Relaxed structures from a DFT study of a C vacancy near the interface of SiO2 on 4H-SiC(1-100)

They can include metastable forms and reference structures, such as a clean host or a free molecule. Learned potentials proposed many of the starting structures, and made any amorphous part.

A periodic cell (C79H4O69Si112), relaxed in r2SCAN:
264
Lattice="12.3112 0 0 0 10.0772 0 -0.1149 0.7693 25.09" pbc="T T T"
Si 7.63 5.183 0.186
Si 4.534 5.297 0.17
C 7.765 7.088 0.199
C 1.497 7.2 0.241
C 4.606 7.21 0.162
H 3.042 10.048 0.172
Si 10.756 5.164 0.347
Si 1.486 5.31 0.308
C 10.747 7.055 0.371
C 6.08 4.596 1.048
Si 6.101 2.712 1.129
Si 12.301 2.67 1.149
Si 3.034 2.802 1.117
C 9.159 4.561 1.125
Si 3.06 7.783 1.133
Si 6.168 7.792 1.052
Si 9.189 2.717 1.217
C -0.004 4.556 1.168
C 3.041 4.695 1.179
Si 9.217 7.779 1.195
Si 12.287 7.781 1.181
C 3.049 9.651 1.196
C 6.172 9.675 1.156
C 9.197 9.674 1.174
C 12.241 9.659 1.187
Si 1.504 0.216 2.037
Si 4.599 0.225 2.019
C 1.534 2.108 2.022
C 4.559 2.123 1.998
Si 7.67 0.211 2.086
Si 10.729 0.208 2.089
C 7.637 2.108 2.06
C 10.748 2.102 2.061
Si 6.115 5.24 2.87
Si 9.185 5.235 2.91
Si 12.288 5.224 2.942
Si 3.051 5.273 2.943
C 6.155 7.14 2.852
C 9.212 7.132 2.946
C 12.292 7.125 2.941
C 3.059 7.161 2.92
Si 1.518 2.73 3.806
Si 4.578 2.733 3.79
Si 7.653 2.73 3.82
Si 10.744 2.728 3.821
C 1.516 4.62 3.834
C 4.591 4.624 3.8
C 7.648 4.618 3.795
C 10.732 4.615 3.808
Si 1.519 7.771 3.823
Si 4.609 7.776 3.782
Si 7.669 7.76 3.81
Si 10.753 7.757 3.833
C 7.674 9.648 3.845
C 10.742 9.646 3.848
C 1.506 9.659 3.818
C 4.602 9.664 3.803
Si 3.054 0.209 4.696
Si 6.13 0.211 4.709
Si 9.211 0.208 4.73
Si 12.286 0.21 4.718
C 3.051 2.105 4.686
C 6.116 2.105 4.689
C 9.201 2.105 4.703
C 12.283 2.107 4.694
Si 1.509 5.253 5.608
Si 4.593 5.253 5.578
Si 7.66 5.253 5.579
Si 10.738 5.253 5.587
C 1.517 7.147 5.606
C 4.604 7.15 5.572
C 7.671 7.146 5.59
C 10.752 7.143 5.607
Si 3.049 2.732 6.454
Si 6.125 2.729 6.46
Si 9.205 2.734 6.474
Si 12.273 2.736 6.463
C 3.056 4.623 6.485
C 6.122 4.618 6.462
C 9.203 4.624 6.471
C 12.268 4.625 6.486
Si -0.025 7.771 6.503
Si 3.063 7.768 6.483
Si 6.137 7.772 6.477
Si 9.214 7.773 6.488
C -0.024 9.659 6.497
C 3.053 9.656 6.479
C 6.137 9.659 6.486
C 9.224 9.66 6.504
C 1.5 2.107 7.318
C 4.585 2.103 7.327
C 7.668 2.108 7.35
C 10.742 2.12 7.368
Si 1.514 10.29 7.374
Si 4.591 10.285 7.361
Si 7.683 10.291 7.372
Si 10.762 10.299 7.401
Si 6.121 5.25 8.233
Si 3.055 5.252 8.271
Si 9.207 5.263 8.25
Si 12.259 5.261 8.269
C 3.066 7.146 8.273
C 6.148 7.145 8.251
C -0.028 7.152 8.291
C 9.222 7.155 8.266
Si 1.483 2.726 9.071
Si 4.581 2.727 9.086
Si 7.666 2.736 9.12
Si 10.738 2.75 9.148
C 1.486 4.622 9.13
C 7.658 4.624 9.092
C 4.599 9.643 9.136
C 7.703 9.663 9.146
C 4.603 4.617 9.161
C 10.719 4.645 9.195
Si 1.523 7.777 9.165
Si 4.622 7.759 9.154
Si 7.688 7.777 9.151
Si 10.744 7.79 9.187
C 1.513 9.657 9.164
C 10.783 9.675 9.194
C 3.021 2.067 9.898
C 6.11 2.091 9.944
C -0.03 2.132 10.004
C 9.205 2.116 10.021
Si 3.058 10.249 10.035
Si 6.148 10.287 9.984
Si 0.013 10.32 10.11
Si 9.241 10.309 10.059
Si 7.651 5.256 10.84
Si 1.472 5.292 10.894
C 4.671 7.131 10.944
C 7.705 7.157 10.935
Si 4.642 5.234 10.974
Si 10.715 5.31 11.002
C 1.533 7.169 10.953
C 10.74 7.217 11
Si 2.858 2.756 11.584
Si 6.05 2.686 11.694
C 3.014 4.615 11.704
C 6.19 9.687 11.744
Si 9.264 2.722 11.797
Si 0.12 2.811 11.765
C 6.197 4.557 11.833
C 9.124 4.599 11.785
Si 3.126 7.674 11.837
Si 6.195 7.815 11.819
C 3.101 9.573 11.832
C 12.255 4.695 11.871
Si 0.007 7.829 11.853
Si 9.2 7.859 11.883
C 9.274 9.739 11.861
C 0.093 9.737 11.976
C 4.458 2.062 12.502
C 7.624 2.138 12.621
Si 4.641 10.27 12.602
C 10.867 2.137 12.69
Si 7.686 10.352 12.677
Si 10.834 10.344 12.834
Si 1.742 10.158 12.972
O 8.66 4.973 13.156
O 3.296 6.81 13.267
O 12.188 7.097 13.321
Si 2.919 5.216 13.442
O 6.383 7.507 13.447
Si 7.114 4.447 13.492
O 8.979 7.589 13.514
Si 0.012 5.494 13.582
H 10.828 2.579 13.695
O 2.207 1.492 13.817
O 7.3 2.843 13.872
H 4.69 9.852 14.022
Si 3.629 2.397 14.079
O 1.476 5.163 14.157
O 1.733 9.091 14.179
O 7.616 9.737 14.191
O 3.661 4.043 14.309
Si 7.645 8.105 14.328
O 10.878 9.854 14.411
O 6.435 5.076 14.781
O 11.333 5.056 14.787
O 4.179 1.876 15.483
Si 1.715 8.684 15.731
O 2.702 7.405 15.932
O 7.582 7.792 15.913
Si 11.163 9.353 15.937
O 0.152 8.377 16.058
Si 11.376 4.619 16.349
O 11.066 3.025 16.419
Si 6.123 4.995 16.362
O 5.082 6.21 16.604
O 9.881 8.644 16.584
O 2.275 9.908 16.659
O 11.51 0.528 16.886
Si 4.225 2.675 16.89
O 5.549 3.584 16.913
Si 3.965 7.299 16.958
O 3.023 3.735 17.132
O 0.524 4.838 17.064
O 7.549 5.086 17.062
O 4.58 8.822 17.112
O 10.218 5.39 17.159
Si 8.439 8.299 17.229
Si 11.719 1.98 17.475
O 0.971 2.336 17.695
Si 3.553 9.989 17.673
Si 1.575 3.84 17.824
O 4.17 1.398 17.899
Si 8.815 5.446 17.964
O 7.732 9.578 17.986
O 8.594 7.046 18.286
O 3.29 6.912 18.38
O 11.057 2.176 18.93
O 8.842 4.32 19.144
O 3.089 9.479 19.142
O 1.783 4.282 19.363
Si 8.02 10.17 19.507
Si 3.325 7.946 19.627
O 9.6 9.76 19.592
O 7.89 1.752 19.791
O 4.82 7.822 20.205
Si 8.551 3.218 20.326
O 11.702 8.135 20.35
Si 11.288 2.153 20.535
O 7.041 9.299 20.514
O 2.098 7.563 20.573
Si 10.68 9.358 20.727
Si 1.202 4.319 20.871
O 0.205 3.059 21.05
O 11.544 10.703 21.02
O 9.905 2.769 21.101
O 0.373 5.71 21.065
Si 0.598 7.316 21.106
Si 6.126 8.065 21.111
O 6.93 6.658 21.249
O 7.792 4.162 21.449
O 2.446 4.154 21.934
O 9.68 8.978 21.931
Si 7.81 5.636 22.166
O 9.245 6.43 22.347
O 0.588 7.892 22.605
O 5.518 8.334 22.578
Si 9.377 7.9 23.063
O 2.935 8.963 23.109
Si 2.75 4.524 23.482
Si 1.403 8.799 23.646
Si 4.471 8.939 23.624
O 4.099 5.439 23.747
O 7.322 5.469 23.716
O 0.77 10.316 23.678
O 4.958 10.509 23.736
O 7.645 0.914 23.853
O 10.496 0.888 23.882
O 1.464 5.439 23.897
O 8.001 8.254 23.896
H 10.7 5.515 24.027
O 10.648 8.148 24.045
Si 6.169 1.133 24.549
Si 11.986 1.054 24.557
Si 9.071 1.223 24.593
O 2.865 3.279 24.559
O 5.959 2.744 24.739
O -0.088 2.674 24.758
O 9.079 2.846 24.805

A periodic cell (C79H4O69Si112, charge -2), relaxed in r2SCAN:
264
Lattice="12.3112 0 0 0 10.0772 0 -0.1149 0.7693 25.09" pbc="T T T"
Si 7.641 5.176 0.185
Si 4.544 5.289 0.175
C 7.779 7.08 0.204
C 1.506 7.195 0.232
C 4.619 7.203 0.163
H 3.051 10.039 0.171
Si 1.494 5.305 0.315
Si 10.766 5.153 0.351
C 10.761 7.045 0.368
C 6.092 4.587 1.046
Si 6.114 2.703 1.135
Si 3.044 2.792 1.119
C 9.169 4.55 1.123
Si 3.07 7.774 1.138
Si 6.181 7.783 1.06
Si 0 2.66 1.156
Si 9.202 2.705 1.221
C 0.005 4.547 1.171
C 3.05 4.687 1.179
Si 9.231 7.767 1.2
Si 12.297 7.771 1.186
C 3.059 9.641 1.195
C 12.25 9.649 1.188
C 6.184 9.666 1.157
C 9.208 9.662 1.175
Si 1.515 0.205 2.044
Si 4.608 0.214 2.025
C 1.545 2.097 2.019
C 4.568 2.113 1.993
Si 7.681 0.2 2.093
Si 10.739 0.196 2.098
C 7.651 2.096 2.059
C 10.759 2.091 2.062
Si 6.127 5.227 2.88
Si 9.197 5.221 2.919
C -0.01 7.112 2.939
C 3.067 7.148 2.916
C 6.165 7.127 2.851
C 9.223 7.118 2.944
Si -0.013 5.21 2.953
Si 3.061 5.26 2.951
Si 1.529 2.715 3.813
Si 4.587 2.72 3.796
Si 7.669 2.715 3.828
Si 10.758 2.711 3.833
C 1.526 4.606 3.835
C 4.602 4.611 3.8
C 7.661 4.604 3.797
C 10.742 4.599 3.811
Si 7.679 7.745 3.82
Si 10.761 7.74 3.843
Si 1.527 7.757 3.831
Si 4.617 7.763 3.789
C 1.514 9.644 3.815
C 7.682 9.633 3.842
C 10.749 9.629 3.848
C 4.61 9.651 3.798
Si -0.017 0.192 4.726
Si 3.062 0.195 4.702
Si 6.136 0.198 4.715
Si 9.216 0.189 4.74
C -0.012 2.089 4.693
C 3.06 2.091 4.684
C 6.128 2.092 4.677
C 9.217 2.087 4.704
Si 1.518 5.234 5.622
Si 4.603 5.237 5.591
Si 7.674 5.234 5.596
Si 10.749 5.23 5.606
C 1.522 7.129 5.603
C 4.61 7.134 5.566
C 7.678 7.127 5.587
C 10.755 7.122 5.605
Si -0.018 2.71 6.48
Si 3.057 2.716 6.468
Si 6.137 2.715 6.459
Si 9.228 2.709 6.492
C -0.03 4.601 6.492
C 3.065 4.607 6.486
C 6.137 4.604 6.462
C 9.219 4.6 6.482
Si -0.023 7.747 6.511
Si 9.216 7.747 6.503
Si 3.069 7.753 6.489
Si 6.142 7.757 6.484
C -0.02 9.634 6.489
C 3.058 9.641 6.47
C 6.137 9.644 6.478
C 9.22 9.636 6.499
C 1.515 2.088 7.334
C 4.6 2.097 7.308
C 7.678 2.09 7.33
C 10.773 2.087 7.372
Si 1.516 10.274 7.378
Si 4.593 10.282 7.367
Si 7.678 10.273 7.382
Si 10.76 10.266 7.403
C 6.145 7.132 8.244
Si -0.039 5.223 8.297
Si 3.066 5.232 8.291
Si 6.138 5.237 8.25
Si 9.222 5.224 8.288
C -0.034 7.118 8.281
C 3.068 7.128 8.262
C 9.213 7.118 8.269
Si 1.507 2.689 9.131
Si 4.597 2.727 9.085
Si 7.688 2.715 9.112
C 1.501 4.589 9.145
C 7.671 4.608 9.114
C 1.511 9.633 9.142
C 4.587 9.643 9.127
C 7.678 9.636 9.143
Si 10.789 2.694 9.189
C 4.622 4.621 9.158
C 10.745 4.592 9.219
Si 10.732 7.733 9.199
Si 1.518 7.754 9.151
Si 4.619 7.762 9.154
Si 7.675 7.754 9.166
C 10.755 9.618 9.167
C 3.075 2.087 9.9
C 6.125 2.082 9.903
C 9.229 2.069 9.954
Si 3.046 10.285 10.026
Si 6.128 10.29 10.003
C 0.016 2.052 10.073
Si -0.021 10.246 10.078
Si 9.219 10.275 10.05
Si 1.499 5.245 10.923
Si 7.649 5.235 10.905
C 1.508 7.141 10.911
C 4.653 7.177 10.936
C 7.661 7.15 10.944
Si 4.68 5.263 10.989
C 10.695 7.106 10.999
Si 10.732 5.197 11.068
Si 2.876 2.836 11.631
Si 6.102 2.686 11.656
Si 9.22 2.652 11.743
C 3.08 4.704 11.712
C 9.127 4.524 11.806
Si -0.049 7.716 11.801
Si 3.076 7.754 11.783
Si 6.155 7.864 11.835
C 3.003 9.657 11.821
C 6.114 9.738 11.778
C 9.202 9.695 11.84
Si 0.249 2.638 11.95
C 6.204 4.545 11.85
C 0.001 4.597 11.936
Si 9.159 7.82 11.878
C 12.246 9.553 11.857
C 4.451 2.157 12.504
C 7.647 2.183 12.541
C 10.78 2.081 12.612
Si 4.545 10.365 12.649
Si 7.644 10.446 12.685
Si 1.433 10.136 12.787
Si 10.752 10.306 12.76
O 0.981 1.579 13.157
O 8.717 4.711 13.21
O 3.204 6.991 13.247
O -0.021 7.043 13.308
Si 3.024 5.37 13.418
O 6.322 7.543 13.46
O 8.932 7.516 13.502
H 10.711 2.474 13.637
Si 7.165 4.074 13.583
Si 0.132 5.439 13.595
Si 4.623 2.967 14.113
H 4.598 9.921 14.061
O 4.151 4.557 14.239
O 1.613 5.116 14.187
O 1.711 9.382 14.186
O 7.623 9.725 14.174
Si 7.619 8.093 14.31
O 10.814 9.816 14.351
O 6.189 2.978 14.456
O 11.417 5.058 14.794
O 6.942 5.175 14.852
O 3.799 2.245 15.311
Si 1.674 8.823 15.675
O 2.679 7.558 15.851
O 7.599 7.835 15.922
Si 11.14 9.403 15.876
O 0.132 8.434 16.006
Si 11.253 4.677 16.343
Si 6.135 5.132 16.253
O 5.106 6.407 16.328
O 10.955 3.086 16.466
O 9.893 8.719 16.616
O 2.183 9.998 16.693
O 11.51 0.6 16.8
Si 4.027 2.906 16.772
O 5.361 3.8 16.814
Si 4.002 7.459 16.793
O 9.991 5.438 16.991
O 4.569 9.007 16.965
O 2.871 3.988 17.107
O 0.316 4.957 17.204
Si 8.446 8.357 17.22
Si 11.681 2.028 17.447
O 7.277 5.218 17.387
Si 3.531 10.133 17.586
O 4.055 1.584 17.737
O 0.919 2.446 17.665
Si 1.452 3.972 17.834
Si 8.714 5.527 17.982
O 7.729 9.639 17.986
O 3.408 7.048 18.258
O 8.623 7.14 18.321
O 11.059 2.149 18.936
O 8.911 4.38 19.149
O 3.209 9.6 19.096
O 1.745 4.336 19.382
Si 3.373 8.042 19.529
Si 8.013 10.222 19.498
O 9.591 9.821 19.616
O 7.882 1.807 19.774
O 4.816 7.864 20.221
Si 8.559 3.268 20.301
O 11.7 8.182 20.331
O 2.088 7.645 20.414
Si 11.279 2.176 20.536
O 7.037 9.351 20.517
Si 10.676 9.395 20.73
Si 1.185 4.36 20.887
Si 0.63 7.379 21.046
O 11.542 0.657 21.052
O 9.894 2.793 21.097
O 0.175 3.108 21.065
O 0.395 5.773 21.077
Si 6.135 8.104 21.104
O 6.947 6.7 21.24
O 7.784 4.197 21.428
O 2.436 4.164 21.939
O 9.689 8.984 21.936
Si 7.813 5.663 22.155
O 9.258 6.435 22.341
O 0.647 7.937 22.55
O 5.547 8.348 22.587
Si 9.399 7.9 23.064
O 2.961 8.973 23.111
Si 2.751 4.526 23.486
Si 1.427 8.808 23.644
Si 4.493 8.941 23.633
O 4.103 5.437 23.746
O 7.327 5.484 23.706
O 0.792 10.323 23.684
O 4.972 10.514 23.741
O 7.659 0.907 23.855
O 10.509 0.876 23.886
O 1.466 5.44 23.9
O 8.028 8.253 23.903
H 10.709 5.507 24.03
O 10.68 8.131 24.037
Si 11.998 1.048 24.565
Si 6.185 1.129 24.558
Si 9.084 1.212 24.601
O 2.871 3.276 24.555
O 5.977 2.74 24.739
O -0.081 2.668 24.758
O 9.094 2.836 24.805

A periodic cell (C79H4O69Si112, charge +2), relaxed in HSE06:
264
Lattice="12.3112 0 0 0 10.0772 0 -0.1149 0.7693 25.09" pbc="T T T"
Si 7.628 5.165 0.196
Si 4.532 5.275 0.184
C 7.771 7.07 0.21
C 4.614 7.187 0.165
H 3.038 10.022 0.193
Si 1.483 5.284 0.322
C 1.494 7.174 0.252
Si 10.75 5.138 0.367
C 10.747 7.03 0.383
Si 3.03 2.779 1.129
C 9.154 4.536 1.148
C 6.08 4.573 1.066
Si 3.061 7.754 1.136
Si 6.171 7.766 1.062
Si 12.298 2.641 1.172
Si 6.1 2.687 1.153
Si 9.188 2.691 1.246
C 12.304 4.527 1.188
C 3.038 4.671 1.197
Si 9.219 7.752 1.212
Si 12.286 7.751 1.195
C 3.046 9.622 1.216
C 6.172 9.649 1.181
C 9.195 9.647 1.205
C 12.238 9.63 1.216
Si 4.596 0.197 2.031
C 1.532 2.08 2.046
C 4.553 2.096 2.018
Si 1.501 0.187 2.053
Si 7.667 0.184 2.104
Si 10.727 0.179 2.11
C 7.634 2.08 2.088
C 10.748 2.073 2.091
Si 6.113 5.211 2.88
Si 9.182 5.206 2.925
C 3.056 7.131 2.932
C 6.152 7.11 2.867
Si 3.046 5.244 2.954
Si 12.285 5.193 2.954
C 9.21 7.101 2.967
C 12.288 7.093 2.959
Si 1.513 2.699 3.821
Si 4.57 2.703 3.801
Si 7.65 2.7 3.838
Si 10.745 2.697 3.842
C 4.587 4.593 3.815
C 7.645 4.588 3.816
C 10.73 4.584 3.83
Si 1.514 7.739 3.828
Si 4.606 7.746 3.785
Si 7.666 7.729 3.819
Si 10.751 7.724 3.843
C 1.5 9.627 3.839
C 4.596 9.633 3.819
C 1.511 4.588 3.854
C 7.668 9.617 3.866
C 10.738 9.613 3.872
Si 3.047 0.177 4.7
Si 6.122 0.18 4.712
Si 9.205 0.174 4.738
Si 12.28 0.177 4.729
C 3.043 2.072 4.709
C 6.108 2.073 4.706
C 9.201 2.071 4.726
C 12.282 2.074 4.731
Si 1.501 5.219 5.617
Si 4.587 5.221 5.58
Si 7.659 5.22 5.587
Si 10.737 5.218 5.598
C 1.508 7.113 5.622
C 4.598 7.116 5.583
C 7.668 7.111 5.607
C 10.747 7.107 5.625
Si 3.035 2.698 6.464
Si 6.116 2.697 6.462
Si 9.206 2.699 6.482
Si 12.271 2.699 6.494
C 3.049 4.588 6.499
C 6.117 4.584 6.474
C 9.206 4.588 6.493
C 12.264 4.587 6.516
Si 3.057 7.734 6.477
Si 6.131 7.738 6.474
Si 9.21 7.735 6.493
Si 12.278 7.734 6.506
C 3.042 9.621 6.49
C 6.126 9.626 6.496
C 9.211 9.622 6.518
C 12.276 9.623 6.517
C 4.57 2.068 7.34
C 1.498 2.069 7.375
C 7.666 2.071 7.351
C 10.734 2.079 7.414
Si 1.504 10.252 7.375
Si 4.58 10.251 7.352
Si 7.669 10.255 7.366
Si 10.744 10.255 7.401
Si 6.121 5.22 8.224
Si 3.047 5.217 8.266
Si 9.213 5.226 8.258
Si 12.258 5.218 8.287
C 3.06 7.109 8.275
C 6.141 7.111 8.259
C 9.216 7.114 8.286
C 12.272 7.109 8.307
Si 1.486 2.69 9.125
Si 4.565 2.698 9.075
Si 7.67 2.703 9.093
C 7.659 4.588 9.096
Si 1.516 7.731 9.15
Si 4.613 7.725 9.139
Si 7.677 7.743 9.145
C 4.584 9.61 9.135
Si 10.72 2.71 9.183
C 1.491 4.577 9.157
C 4.601 4.585 9.163
C 10.721 4.601 9.242
Si 10.735 7.735 9.2
C 1.497 9.619 9.172
C 7.678 9.626 9.151
C 10.745 9.626 9.199
C 6.111 2.054 9.902
C 3.033 2.04 9.988
Si 3.051 10.217 10.012
Si 6.125 10.244 9.978
C -0.039 2.08 10.078
C 9.165 2.075 10.071
Si -0.033 10.249 10.078
Si 9.203 10.267 10.055
Si 7.667 5.244 10.816
Si 1.495 5.219 10.908
Si 4.635 5.22 10.939
C 1.532 7.111 10.935
C 4.653 7.112 10.944
C 7.692 7.131 10.941
Si 10.726 5.245 11.048
C 10.73 7.145 11.044
Si 6.075 2.693 11.581
Si 3.041 2.686 11.691
Si 9.182 2.694 11.844
Si 12.249 2.724 11.817
C 3.033 4.535 11.751
C 6.202 4.572 11.813
C 9.11 4.553 11.81
Si 0.007 7.733 11.845
Si 3.101 7.671 11.8
Si 6.183 7.786 11.83
C 3.059 9.584 11.829
C 6.134 9.659 11.755
C 0.001 4.592 11.943
Si 9.173 7.819 11.892
C -0.015 9.631 11.917
C 9.202 9.713 11.86
O 1.534 1.967 12.416
C 4.55 2.056 12.542
C 7.476 2.135 12.682
C 10.761 2.078 12.729
Si 1.556 10.237 12.686
Si 4.609 10.241 12.653
Si 7.612 10.315 12.691
Si 10.746 10.277 12.812
O 8.675 4.838 13.188
O 3.27 6.854 13.237
O 0.092 7.027 13.328
Si 3.083 5.248 13.442
Si 7.085 4.601 13.487
O 6.399 7.486 13.461
O 8.965 7.546 13.516
Si 0.192 5.428 13.65
H 10.746 2.486 13.749
O 6.829 2.905 13.902
Si 4.889 2.883 14.088
H 4.653 9.848 14.073
O 4.294 4.404 14.181
O 1.677 5.013 14.2
O 7.584 9.718 14.199
O 1.723 10.011 14.261
Si 7.664 8.089 14.363
O 10.789 9.83 14.373
O 11.462 5.069 14.814
O 6.702 5.215 14.888
O 4.451 2.155 15.419
O 2.846 7.929 15.658
Si 1.786 9.161 15.669
O 0.283 8.611 15.902
Si 11.197 9.444 15.905
O 7.688 7.839 15.951
Si 11.339 4.7 16.394
Si 6.124 5.32 16.413
O 5.089 6.559 16.394
O 11.013 3.12 16.466
O 9.993 8.68 16.616
O 11.52 0.661 16.776
Si 4.008 7.684 16.788
O 2.302 10.22 16.778
Si 4.212 2.932 16.863
O 2.9 3.857 16.938
O 5.444 3.948 16.921
O 10.104 5.477 17.054
O 4.657 9.169 17.054
O 0.443 4.958 17.166
O 7.412 5.359 17.315
Si 8.546 8.381 17.276
Si 11.689 2.062 17.491
O 0.927 2.452 17.713
Si 3.623 10.256 17.737
Si 1.544 3.943 17.82
O 4.192 1.689 17.883
Si 8.819 5.568 18.042
O 7.811 9.667 17.972
O 3.257 7.254 18.152
O 8.727 7.174 18.369
O 11.025 2.144 18.939
O 8.905 4.381 19.145
O 3.264 9.696 19.202
O 1.907 4.331 19.338
Si 3.364 8.102 19.542
Si 8.037 10.23 19.524
O 9.603 9.808 19.647
O 7.911 1.812 19.792
O 4.839 7.803 20.109
Si 8.574 3.275 20.33
O 2.102 7.705 20.429
O 11.719 8.202 20.355
Si 11.297 2.195 20.54
O 7.019 9.338 20.47
Si 1.265 4.362 20.837
Si 10.69 9.404 20.772
O 0.232 3.125 20.952
O 0.469 5.773 20.982
Si 0.647 7.384 21.05
O 11.542 0.682 21.065
O 9.93 2.84 21.103
Si 6.114 8.09 21.066
O 6.934 6.699 21.246
O 7.788 4.21 21.428
O 2.459 4.159 21.94
O 9.701 8.988 21.97
Si 7.798 5.669 22.171
O 9.237 6.443 22.36
O 5.47 8.361 22.514
O 0.653 7.884 22.572
Si 9.384 7.9 23.086
O 2.936 8.979 23.144
Si 2.749 4.506 23.497
Si 4.475 8.934 23.624
O 7.315 5.477 23.72
Si 1.407 8.786 23.658
O 0.756 10.29 23.705
O 4.095 5.416 23.77
O 4.972 10.492 23.763
O 7.649 0.897 23.887
O 10.491 0.864 23.922
O 1.46 5.41 23.917
O 8.011 8.242 23.932
H 10.682 5.49 24.047
O 10.657 8.111 24.072
Si 11.98 1.028 24.585
Si 6.176 1.116 24.575
Si 9.07 1.203 24.627
O 2.86 3.261 24.576
O -0.092 2.643 24.79
O 5.963 2.722 24.77
O 9.081 2.822 24.841
